Cc Ga2Se3(010) on Fm-3m PbSe(110) was studied in r²SCAN+rVV10 with HSE06 band edges (remark: this method missed its lab check), where its conduction band step from the substrate to the film equals 1.68 eV. Within r²SCAN+rVV10 with HSE06 band edges, Fm-3m PbS(100) on Pmn21 Cu2HgSiSe4(010) (remark: this method missed its lab check) is found to have a conduction band step from the substrate to the film of 0.43 eV. Within r²SCAN+rVV10 with HSE06 band edges, a bismuth oxyfluoride (001) (P4/nmm)/GeAsSe (001) (Pnna) heterostructure (remark: this method missed its lab check) is found to have a conduction band step from the substrate to the film of 0.63 eV. Within r²SCAN+rVV10 with HSE06 band edges, a silver thioarsenite (11-20) (R3c)/lead sulfide (100) (Fm-3m) heterostructure (remark: this method missed its lab check) is found to have a conduction band step from the substrate to the film of 1.01 eV. Within r²SCAN+rVV10 with HSE06 band edges, Fm-3m PbS(100) on P4/nmm LaCuOSe(100) (remark: this method missed its lab check) is found to have a conduction band step from the substrate to the film of -1.89 eV. a silica (001) (I-42d)/lead sulfide (100) (Fm-3m) heterostructure was studied in r²SCAN+rVV10 with HSE06 band edges (remark: this method missed its lab check), where its conduction band step from the substrate to the film equals 3.21 eV. a cadmium sulfide (100) (F-43m)/indium phosphide (100) (F-43m) heterostructure, fit 2 was studied in HSE06 (remark: this method missed its lab check), where its conduction band step from the substrate to the film equals 0.07 eV. In the lab, the interface of InP with CdS shows a conduction band offset of 0.3 eV (CdS's edge is the higher, (110) face, crystalline CdS on InP(110), photoemission). Within r²SCAN+rVV10 with HSE06 band edges, a platinum dioxide (110) (Pnnm)/lead selenide (100) (Fm-3m) heterostructure (remark: this method missed its lab check) is found to have a conduction band step from the substrate to the film of 0.73 eV. I23 Bi12GeO20(100) on Pbca HfO2(001) was studied in r²SCAN+rVV10 with HSE06 band edges (remark: this method missed its lab check), where its conduction band step from the substrate to the film equals -1.70 eV. Within r²SCAN+rVV10 with HSE06 band edges, R-3m TlBiS2(01-12) on P63mc ZnS(10-10) [4H polytype] (remark: this method missed its lab check) is found to have a conduction band step from the substrate to the film of -2.11 eV. Within r²SCAN+rVV10 with HSE06 band edges, a copper tantalum sulfide (110) (P-43m)/BiAlO3 (11-20) (R3c) heterostructure (remark: this method missed its lab check) is found to have a conduction band step from the substrate to the film of 0.89 eV. a lead sulfide (110) (Fm-3m)/indium tantalate (110) (P2/c) heterostructure was studied in r²SCAN+rVV10 with HSE06 band edges (remark: this method missed its lab check), where its conduction band step from the substrate to the film equals -1.85 eV. a zinc metagermanate (0001) (R-3)/lead selenide (111) (Fm-3m) heterostructure was studied in r²SCAN+rVV10 with HSE06 band edges (remark: this method missed its lab check), where its conduction band step from the substrate to the film equals 0.77 eV. Within r²SCAN+rVV10 with HSE06 band edges, a strontium tungstate (001) (I4_1/a)/bismuth oxyfluoride (001) (P4/nmm) heterostructure (remark: this method missed its lab check) is found to have a conduction band step from the substrate to the film of 1.46 eV. a vanadium pentoxide (001) (P2_1/m)/Ge4As2Te7 (0001) (R-3m) heterostructure was studied in r²SCAN+rVV10 with HSE06 band edges (remark: this method missed its lab check), where its conduction band step from the substrate to the film equals 0.05 eV. Cmce LaOS(201) on Fm-3m PbSe(100) was studied in r²SCAN+rVV10 with HSE06 band edges (remark: this method missed its lab check), where its conduction band step from the substrate to the film equals 1.82 eV. P-4m2 Ga2AsP(001) [zincblende (100)] on P21/c Bi2O3(10-1) was studied in r²SCAN+rVV10 with HSE06 band edges, where its conduction band step from the substrate to the film equals 0.68 eV. Within r²SCAN+rVV10 with HSE06 band edges, a hafnium disulfide (0001) (P-3m1)/Bi2Te2S (0001) (R-3m) heterostructure (remark: this method missed its lab check) is found to have a conduction band step from the substrate to the film of 0.27 eV. P4/nmm BiOF(001) on Fd-3m Ca2Ta2O7(100) was studied in r²SCAN+rVV10 with HSE06 band edges (remark: this method missed its lab check), where its conduction band step from the substrate to the film equals -1.10 eV. a cesium oxide (0001) (R-3m)/bismuth trifluoride (101) (Pnma) heterostructure was studied in r²SCAN+rVV10 with HSE06 band edges (remark: this method missed its lab check), where its conduction band step from the substrate to the film equals 2.24 eV. I-42d ZnSiAs2(101) on I-42d AgGaS2(101) was studied in r²SCAN+rVV10 with dielectric-dependent hybrid r²SCAN band edges (remark: this method missed its lab check), where its conduction band step from the substrate to the film equals -0.01 eV. a boron nitride (110) (F-43m)/GST124 (0001) (R-3m) heterostructure was studied in r²SCAN+rVV10 with HSE06 band edges (remark: this method missed its lab check), where its conduction band step from the substrate to the film equals 2.43 eV. Within r²SCAN+rVV10 with HSE06 band edges, a cesium lead fluoride (100) (Pm-3m)/platinum(II) sulfide (101) (P4_2/mmc) heterostructure (remark: this method missed its lab check) is found to have a conduction band step from the substrate to the film of 0.59 eV. an aluminum niobate (110) (C2/m)/bismuth stannate (110) (Fd-3m) heterostructure was studied in r²SCAN+rVV10 with HSE06 band edges, where its conduction band step from the substrate to the film equals 1.45 eV. Within r²SCAN+rVV10 with HSE06 band edges, Cmcm TlI(111) on I4/mmm Sr4As2O(001) (remark: this method missed its lab check) is found to have a conduction band step from the substrate to the film of -0.79 eV. a calcium sulfate (010) (Cmcm)/cesium lead fluoride (100) (Pm-3m) heterostructure was studied in r²SCAN+rVV10 with HSE06 band edges (remark: this method missed its lab check), where its conduction band step from the substrate to the film equals 2.15 eV. a magnesium oxide (100) (Fm-3m)/GST124 (0001) (R-3m) heterostructure was studied in r²SCAN+rVV10 with HSE06 band edges (remark: this method missed its lab check), where its conduction band step from the substrate to the film equals 4.80 eV. a bismuth oxyselenide (112) (I4/mmm)/Ag2ZnSiO4 (010) (Pc) heterostructure was studied in r²SCAN+rVV10 with HSE06 band edges, where its conduction band step from the substrate to the film equals -0.51 eV. Within r²SCAN+rVV10 with HSE06 band edges, a zinc telluride (110) (F-43m)/palladium diselenide (001) (Pbca) heterostructure is found to have a conduction band step from the substrate to the film of 1.02 eV. a tricalcium tungstate (010) (P2_1/c)/bismuth metasilicate (110) (Cmc2_1) heterostructure was studied in r²SCAN+rVV10 with HSE06 band edges (remark: this method missed its lab check), where its conduction band step from the substrate to the film equals 0.23 eV. Within r²SCAN+rVV10 with HSE06 band edges, a SiGe (110) (F-43m)/PZT 50/50 (110) (I4mm) [perovskite (100)] heterostructure (remark: this method missed its lab check) is found to have a conduction band step from the substrate to the film of 0.54 eV. P212121 BaGeO3(001) on I-42d CdSnAs2(110) was studied in r²SCAN+rVV10 with HSE06 band edges (remark: this method missed its lab check), where its conduction band step from the substrate to the film equals 2.18 eV.